crystal & symmetry & system & method & remark & result \\
\hline
indium gallium zinc oxide & No. 10 & Li dopant on a Zn site, ordered-cation model, ground-state structure for each q & HSEsol & the supercell may bias an open shell's anisotropy; not checked against measurements & lowest eigenvalue of the elastic dipole tensor in charge state 0 (positive for lattice expansion) -2.3 eV; second-largest principal component of the elastic dipole tensor for charge state 0 (positive if the defect expands the lattice) -1.1 eV; highest principal component of the elastic dipole tensor, P$_{max}$ (charge state 0, positive for expansion of the host) 0.8 eV \\
m-hafnium(IV) oxide & - & Re dopant on a Hf site, lowest-energy configuration for each charge state & HSE & the supercell may bias an open shell's anisotropy; not checked against measurements & lowest eigenvalue of the elastic dipole tensor in charge state 0 (positive for lattice expansion) -7.7 eV; second-largest principal component of the elastic dipole tensor for charge state 0 (positive if the defect expands the lattice) -0.7 eV; highest principal component of the elastic dipole tensor, P$_{max}$ (charge state 0, positive for expansion of the host) 4.0 eV \\
gallium mononitride & - & Tc dopant on a Ga site, lowest-energy configuration for each charge state & DD-r2SCAN & not checked against measurements & lowest principal value of the defect elastic dipole, q = +2, Fermi energy at the valence-band maximum (expansion positive) 0.8 eV; intermediate principal value of the elastic dipole tensor (positive = expansive) for charge state +2, Fermi level at the VBM 8.8 eV; largest principal elastic dipole component, q = +2, Fermi level referenced to and set at the VBM (positive sign for lattice dilation) 8.8 eV \\
β-gallium sesquioxide & No. 12 & Li dopant on a Ga site, lowest-energy configuration for each charge state & DD-r2SCAN & the supercell may bias an open shell's anisotropy; not checked against measurements & lowest principal value of the defect elastic dipole, q = -1, Fermi energy at the valence-band maximum (expansion positive) 1.3 eV; intermediate principal value of the elastic dipole tensor (positive = expansive) for charge state -1, Fermi level at the VBM 1.7 eV; largest principal elastic dipole component, q = -1, Fermi level referenced to and set at the VBM (positive sign for lattice dilation) 2.3 eV \\
theta-tantalum(III) nitride & No. 187 & defect pair of a Ge dopant on a Ta site and a Ta-site vacancy, lowest-energy structure on the migration pathway & GGA-PBEsol & a rival form or path lies close; not checked against measurements & minimum principal component of the elastic dipole tensor (positive = expansive) -12.5 eV; second-largest principal component of the elastic dipole tensor (positive if the defect expands the lattice) -1.8 eV; largest principal value of the elastic dipole tensor (positive for lattice expansion) -1.8 eV \\
elemental silicon & - & defect pair of a substitutional Ga impurity and Li in an interstitial position, lowest-energy configuration for each charge state & DD-r2SCAN & - & lowest eigenvalue of the elastic dipole tensor in charge state 0 (positive for lattice expansion) 5.0 eV; second-largest principal component of the elastic dipole tensor for charge state 0 (positive if the defect expands the lattice) 5.0 eV; highest principal component of the elastic dipole tensor, P$_{max}$ (charge state 0, positive for expansion of the host) 5.6 eV \\
C-type scandium sesquioxide & - & Zr dopant on a Sc site, lowest-energy configuration for each charge state & DD-r2SCAN & not checked against measurements & lowest principal value of the defect elastic dipole, q = -1, Fermi energy at the valence-band maximum (expansion positive) 5.1 eV; intermediate principal value of the elastic dipole tensor (positive = expansive) for charge state -1, Fermi level at the VBM 7.5 eV; largest principal elastic dipole component, q = -1, Fermi level referenced to and set at the VBM (positive sign for lattice dilation) 9.7 eV \\
3C-carborundum & No. 216 & Fe in an interstitial position, lowest-energy structure on the migration pathway & r²SCAN & not checked against measurements & lowest eigenvalue of the elastic dipole tensor in charge state 0 (positive for lattice expansion) 11.8 eV; second-largest principal component of the elastic dipole tensor for charge state 0 (positive if the defect expands the lattice) 14.5 eV; highest principal component of the elastic dipole tensor, P$_{max}$ (charge state 0, positive for expansion of the host) 14.5 eV \\
beta-Si3N4 & P63/m & B on Si's site next to Si on N's site, in its lowest form at each charge & HSE & the supercell may bias an open shell's anisotropy; not checked against measurements & lowest principal value of the defect elastic dipole, q = +1, Fermi energy at the valence-band maximum (expansion positive) -11.6 eV; intermediate principal value of the elastic dipole tensor (positive = expansive) for charge state +1, Fermi level at the VBM 18.0 eV; largest principal elastic dipole component, q = +1, Fermi level referenced to and set at the VBM (positive sign for lattice dilation) 21.7 eV \\
hexagonal lanthanum sesquioxide & No. 164 & Ni dopant on a La site, lowest-energy configuration for each charge state & DD-r2SCAN & the supercell may bias an open shell's anisotropy; not checked against measurements & lowest principal value of the defect elastic dipole, q = -2, Fermi energy at the valence-band maximum (expansion positive) -0.9 eV; intermediate principal value of the elastic dipole tensor (positive = expansive) for charge state -2, Fermi level at the VBM 6.1 eV; largest principal elastic dipole component, q = -2, Fermi level referenced to and set at the VBM (positive sign for lattice dilation) 7.1 eV \\
sapphire (aluminum(III) oxide) & - & native O interstitial, lowest-energy configuration for each charge state & HSE & the supercell may bias an open shell's anisotropy; not checked against measurements & lowest principal value of the defect elastic dipole, q = +1, Fermi energy at the valence-band maximum (expansion positive) 9.0 eV; intermediate principal value of the elastic dipole tensor (positive = expansive) for charge state +1, Fermi level at the VBM 11.8 eV; largest principal elastic dipole component, q = +1, Fermi level referenced to and set at the VBM (positive sign for lattice dilation) 27.0 eV \\
α-quartz GeO2 & P3121 & F on O's site, in its lowest form at each charge & DD-r2SCAN & not checked against measurements & lowest principal value of the defect elastic dipole, q = +1, Fermi energy at the valence-band maximum (expansion positive) -2.1 eV; intermediate principal value of the elastic dipole tensor (positive = expansive) for charge state +1, Fermi level at the VBM 0.0 eV; largest principal elastic dipole component, q = +1, Fermi level referenced to and set at the VBM (positive sign for lattice dilation) 1.6 eV \\
aluminium nitride & - & S in an interstitial position, lowest-energy structure on the migration pathway & r²SCAN & not checked against measurements & lowest eigenvalue of the elastic dipole tensor in charge state 0 (positive for lattice expansion) 21.7 eV; second-largest principal component of the elastic dipole tensor for charge state 0 (positive if the defect expands the lattice) 22.0 eV; highest principal component of the elastic dipole tensor, P$_{max}$ (charge state 0, positive for expansion of the host) 31.6 eV \\
magnesium monoxide & - & defect pair of a N dopant on an O site and H in an interstitial position, lowest-energy configuration for each charge state & DD-r2SCAN & the supercell may bias an open shell's anisotropy; not checked against measurements & lowest principal value of the defect elastic dipole, q = +1, Fermi energy at the valence-band maximum (expansion positive) 4.8 eV; intermediate principal value of the elastic dipole tensor (positive = expansive) for charge state +1, Fermi level at the VBM 5.9 eV; largest principal elastic dipole component, q = +1, Fermi level referenced to and set at the VBM (positive sign for lattice dilation) 11.2 eV \\
low quartz (silicon(IV) oxide) & - & O-site vacancy, lowest-energy configuration for each charge state & r²SCAN & not checked against measurements & lowest eigenvalue of the elastic dipole tensor in charge state 0 (positive for lattice expansion) -8.9 eV; second-largest principal component of the elastic dipole tensor for charge state 0 (positive if the defect expands the lattice) 0.7 eV; highest principal component of the elastic dipole tensor, P$_{max}$ (charge state 0, positive for expansion of the host) 2.1 eV \\
carbon & No. 227 & substitutional Zn impurity, lowest-energy configuration for each charge state & HSE & - & lowest principal value of the defect elastic dipole, q = -1, Fermi energy at the valence-band maximum (expansion positive) 21.8 eV; intermediate principal value of the elastic dipole tensor (positive = expansive) for charge state -1, Fermi level at the VBM 33.8 eV; largest principal elastic dipole component, q = -1, Fermi level referenced to and set at the VBM (positive sign for lattice dilation) 33.8 eV \\
hafnium zirconate & No. 7 & defect pair of a W dopant on a Hf site and a Zr-site vacancy, ordered alloy, ground-state structure in each charge state & HSE & not checked against measurements & lowest principal value of the defect elastic dipole, q = -2, Fermi energy at the valence-band maximum (expansion positive) 5.2 eV; intermediate principal value of the elastic dipole tensor (positive = expansive) for charge state -2, Fermi level at the VBM 9.5 eV; largest principal elastic dipole component, q = -2, Fermi level referenced to and set at the VBM (positive sign for lattice dilation) 12.8 eV \\
zinc monoxide & - & defect pair of a Cu dopant on a Zn site and a F dopant on an O site, lowest-energy configuration for each charge state & HSE & not checked against measurements & lowest principal value of the defect elastic dipole, q = +1, Fermi energy at the valence-band maximum (expansion positive) 2.3 eV; intermediate principal value of the elastic dipole tensor (positive = expansive) for charge state +1, Fermi level at the VBM 6.2 eV; largest principal elastic dipole component, q = +1, Fermi level referenced to and set at the VBM (positive sign for lattice dilation) 7.3 eV \\
zinc-blende GeSi & No. 216 & H in an interstitial position, ordered phase of the alloy, lowest-energy point on the hopping path & r²SCAN & not checked against measurements & lowest principal value of the defect elastic dipole, q = -1, Fermi energy at the valence-band maximum (expansion positive) -0.5 eV; intermediate principal value of the elastic dipole tensor (positive = expansive) for charge state -1, Fermi level at the VBM 1.6 eV; largest principal elastic dipole component, q = -1, Fermi level referenced to and set at the VBM (positive sign for lattice dilation) 1.6 eV \\
MnP-type nickel monosilicide & - & C dopant on a Si site & RPBE & not checked against measurements & minimum principal component of the elastic dipole tensor (positive = expansive) -8.1 eV; second-largest principal component of the elastic dipole tensor (positive if the defect expands the lattice) -7.4 eV; largest principal value of the elastic dipole tensor (positive for lattice expansion) -1.4 eV \\
germanium & - & substitutional O impurity, lowest-energy configuration for each charge state & HSE & - & lowest principal value of the defect elastic dipole, q = -2, Fermi energy at the valence-band maximum (expansion positive) -14.1 eV; intermediate principal value of the elastic dipole tensor (positive = expansive) for charge state -2, Fermi level at the VBM 0.9 eV; largest principal elastic dipole component, q = -2, Fermi level referenced to and set at the VBM (positive sign for lattice dilation) 2.4 eV \\
monoclinic ZrO2 & P21/c & Fe on Zr's site, in its lowest form at each charge & DD-r2SCAN & the supercell may bias an open shell's anisotropy; not checked against measurements & lowest principal value of the defect elastic dipole, q = -2, Fermi energy at the valence-band maximum (expansion positive) -0.9 eV; intermediate principal value of the elastic dipole tensor (positive = expansive) for charge state -2, Fermi level at the VBM 0.4 eV; largest principal elastic dipole component, q = -2, Fermi level referenced to and set at the VBM (positive sign for lattice dilation) 8.9 eV \\